## zinc-blende ZnS (F-43m), vanadium (V, which isn't a vacancy) on Zn's site, net spin 2 μB at charge +1 and 3 μB at charge 0
HISS results
remark: such values missed their lab check
photoluminescence linewidth at 0 K for recombination of a conduction-band electron with the defect in charge state +1: 0.30 eV
emission linewidth at 0 K for hole capture by the 0 charge state: 0.30 eV

## near-interfacial V_O defect containing 2 added H atoms, a-ZrO2 on a-SiO2, 0.3 Å from interface 1 on the amorphous ZrO2 side
HSE06 results
remark: one site in one model; this method missed its lab check
isotropic HFCC (91Zr) of the atom with the largest spin population, charge state -1: -4.8 MHz

## the reaction Si3H8* → SiH3SiH2* + SiH3* on Ni/Si-terminated NiSi(111) precovered with 1.9 (Cp) per nm², 1.54 nm² cell
r2SCAN+rVV10//rev-vdW-DF2 results
remark: not checked against measurements
energy change of the surface reaction, each species adsorbed on its own: -1.69 eV

## wurtzite AlN (P63mc), Ir on Al's site, net spin 1 μB at charge -3 and 0 μB at charge -4
HSE06 + one-dimensional multiphonon theory results
remark: an unsure charge correction; the repulsion is overstated; such values missed their lab check badly, and real capture can be far faster
σ_n(T = 300 K) for direct multiphonon capture of an electron at a defect of charge -3: 7.2e-24 cm²
σ_n(T = 450 K) for direct multiphonon capture of an electron at a defect of charge -3: 3.3e-22 cm²
direct multiphonon rate coefficient for electron capture at T = 300 K into the defect with initial charge q = -3: 1.5e-16 cm³/s
E_σ for electron capture near 300 K, initial charge state q = -3: 0.28 eV